Calculated properties

| Formula | Symmetry | Method | Result |
|---|---|---|---|
| CuRhSe₄ | #10 | r²SCAN | C44 34.9 GPa; C55 24.3 GPa; C66 39.2 GPa; C15 6.3 GPa; C25 -12.2 GPa; C35 -6.4 GPa |
| Sc₂Ni₂Zn | #15 | r²SCAN | R at λ = 450 nm 52 %; R at λ = 550 nm 55 %; R at λ = 633 nm 55 %; R at λ = 650 nm 55 % |
| sylvanite (AgAuTe₄) | - | r2SCAN+rVV10 | R at λ = 450 nm 52 %; R at λ = 550 nm 56 %; R at λ = 633 nm 53 %; R at λ = 650 nm 52 % |
| SrY₅Te₆ | #12 | r2SCAN+rVV10 | Sr-4d N(E_F) per eV per Sr atom 0.33; Y-4d N(E_F) per eV per Y atom 0.87; Te-5s N(E_F) per eV per Te atom 0.007; Te-5p N(E_F) per eV per Te atom 0.069 |